Nb2W4C3N3 (P3m1) by r2SCAN => V/N 10.6 Å^3/atom